Calculated properties

Formula, Space group, Case, Functional, Remark, Result
TlCuHfS3, Cmcm, -, r2SCAN meta-GGA, -, "Hf a-axis RMS displacement at 298 K 0.077 Å; r.m.s. amplitude of vibration of hafnium parallel to the b axis at 298 K 0.101 Å; u_rms,∥c(Hf, 298 K) 0.088 Å; S a-axis RMS displacement at 298 K 0.088 Å; r.m.s. amplitude of vibration of sulfur parallel to the b axis at 298 K 0.098 Å; u_rms,∥c(S, 298 K) 0.089 Å"
BaUO4, Pbcm, -, r2SCAN meta-GGA, -, phonon free energy at 50 K 52 meV/atom; phonon free energy at 100 K 49 meV/atom; phonon free energy at 200 K 35 meV/atom; phonon free energy at 298 K 12 meV/atom; phonon free energy at 600 K -96 meV/atom; phonon free energy at 1000 K -297 meV/atom
CuMnF6, R-3, -, HSE06 hybrid DFT, -, optical dielectric constant 2.96; refractive index n 1.72; birefringence δ 0.036; electronic zero-frequency reflectivity R(0) 0.070; electronic polarizability α_e 8.69 Å³ per formula unit
Zn4B2S6O25, P-3, -, r2SCAN meta-GGA, -, average on-site force constant of Zn 133 N/m; average on-site force constant of B 490 N/m; average on-site force constant of S 1260 N/m; average on-site force constant of O 398 N/m
KAgTe, P63/mmc, -, r2SCAN+rVV10, -, average phonon frequency of the K atoms 111 cm^-1; average phonon frequency of the Ag atoms 82 cm^-1; average phonon frequency of the Te atoms 94 cm^-1
α-SnSe, Pnma, -, r2SCAN with spin–orbit coupling, "The undoped crystal's own electrons and holes change the coefficient by 10 μV/K or more up to 10¹⁸ per cm³ at 900 K, and the second set's often at heavier doping and lower temperature too. Those values hang on the gap, and on giving electrons and holes the same relaxation time. r2SCAN usually makes a gap too narrow. HSE06 gives these bands a gap of 1.01 eV", n_i at 600 K 1.1e+16 cm^-3; n_i at 900 K 4.1e+17 cm^-3
K3MnCrO8, R3m, -, r2SCAN meta-GGA, -, pressure dependence ∂ν_i/∂P of the highest-frequency vibration 4.1 cm-1/GPa; −∂ln ν/∂ln V for the topmost phonon mode 0.13; minimum phonon Gruneisen parameter with a low-frequency cutoff of 50 cm-1 0.09; K 31 GPa
CaAu2F8, I422, holes, r2SCAN with spin–orbit coupling, -, peak thermoelectric power factor per relaxation time at room temperature 19 ×10¹⁰ W/(m K² s); peak thermoelectric power factor per relaxation time at 600 K 27 ×10¹⁰ W/(m K² s); peak thermoelectric power factor per relaxation time at 900 K 26 ×10¹⁰ W/(m K² s)
Ag2In2SiS6, Cc, -, r2SCAN meta-GGA, -, root-mean-square displacement of Ag along one axis at 0 K 0.057 Å; root-mean-square displacement of In along one axis at 0 K 0.043 Å; root-mean-square displacement of Si along one axis at 0 K 0.049 Å; root-mean-square displacement of S along one axis at 0 K 0.055 Å
Y3InS6, Pnnm, -, r2SCAN meta-GGA, -, specific isochoric heat capacity c_v at T = 298 K 0.400 kJ/(kg K)
Hf(SO4)2·4H2O, Fddd, -, r2SCAN+rVV10, -, phonon free energy at 50 K 168 meV/atom; phonon free energy at 100 K 167 meV/atom; phonon free energy at 200 K 161 meV/atom; phonon free energy at 298 K 150 meV/atom; phonon free energy at 600 K 92 meV/atom; phonon free energy at 1000 K -29 meV/atom
Bi2GeO5, Cmc21, -, r2SCAN meta-GGA, -, orientation-averaged linear CTE (1000 K) 11.4 10⁻⁶/K; orientation-averaged linear CTE (1300 K) 11.5 10⁻⁶/K
Bi2S3, R-3c, -, HSE06 with spin–orbit coupling, -, n_i at 600 K 2.4e+16 cm^-3; n_i at 900 K 6.7e+17 cm^-3
Rb2KHoF6, P21/c, -, r2SCAN meta-GGA, -, "Rb a-axis RMS displacement at 298 K 0.167 Å; r.m.s. amplitude of vibration of rubidium parallel to the b axis at 298 K 0.161 Å; u_rms,∥c(Rb, 298 K) 0.173 Å; K a-axis RMS displacement at 298 K 0.134 Å; r.m.s. amplitude of vibration of potassium parallel to the b axis at 298 K 0.127 Å; u_rms,∥c(K, 298 K) 0.132 Å"
Na2BeB2O5, C2/c, at 300 K, r2SCAN meta-GGA, -, 50% thermal conductivity accumulation frequency 81 cm^-1; 90% thermal conductivity accumulation frequency 384 cm^-1
Rb3Rh2Br9, P63/mmc, -, r2SCAN+rVV10, -, atomic volume 30.0 Å³/atom
BeAl2SiN4, I-42m, -, r2SCAN meta-GGA, -, E_f -1.47 eV per atom
half-Heusler HfRhBi, -, CB electrons, HSE06 with spin–orbit coupling, -, maximum power factor per unit relaxation time (PF/τ) for Seebeck magnitudes ≥ 100 μV/K at room temperature 1.9 ×10¹⁰ W/(m K² s)
CaCu2GeS4, I-42m, -, r2SCAN meta-GGA, -, maximum longitudinal piezoelectric stress coefficient 0.55 C m⁻²; maximum longitudinal piezoelectric strain coefficient 14.2 pC/N; maximum shear piezoelectric charge constant 49.2 pC/N; abs(d_h) 0.0 pC/N; maximum longitudinal g coefficient 139 mV m/N; largest squared electromechanical coupling coefficient for thickness vibration 3.5 %
Sc2Ti2O7, C2/m, -, r2SCAN meta-GGA, -, maximum polar-mode LO frequency ω_LO 998 cm^-1
Ba3Er4O9, R32, -, r2SCAN meta-GGA, -, C11 203 GPa; C12 88.1 GPa; C13 60.4 GPa; C33 228 GPa; C44 44.3 GPa; C14 -5.8 GPa
Cu3Au-type NbIr3, -, -, r2SCAN meta-GGA, -, absolute Raman scattering efficiency of the strongest line 0 ×10⁻⁹ per cm per sr; summed Raman efficiency ΣS_i (all peaks) 0 ×10⁻⁹ per cm per sr
Bi2In2Se5, P-3m1, -, r2SCAN+rVV10, -, E_f -0.48 eV per atom
LaBN2, P-1, -, r2SCAN meta-GGA, -, ⟨ħω_LO⟩ 58 meV